Computed values

HSE06 run on rhombohedral LiLa2TaO6 (R-3), (11-20)-oriented surface, 8.5 Å thick film (remark: doubtful: the cells may differ in a second way, such as a distortion that only some of them made, so their differences needn't come from the stated change) finished: computed energy band gap = 5.15 eV
GW (G0W0 from r2SCAN) run on Ca2Pb3As3O12Br (P63/m) finished: computed energy band gap = 5.00 eV
HSE06 run on tetragonal BaCaSb (P4/nmm), (100)-oriented surface, 7.4 Å thick film finished: computed energy band gap = 0.00 eV
HSEsol run on Hf6ZnSn2, (10-10) surface slab, ≈13-Å-thick layer, indices in the ordered crystal's lattice basis finished: computed energy band gap = 0.00 eV
LDA run on hexagonal Sc6FeSe2 (P-62m) finished: computed energy band gap = 0.00 eV
HISS run on CeIrGe3 (I4mm) finished: computed energy band gap = 0.00 eV; vs expt.: band gap 0 eV (BaNiSn3 type, a metal, no gap)
HSE06 run on hexagonal TiPdAl (P6_3/mmc) finished: computed energy band gap = 0.00 eV
rVV10 run on Ta4Mo, (001) surface slab, around 8 Å thick, {100} surface in the parent cubic setting, substitutional V on the outermost Ta sites finished: computed energy band gap = 0.00 eV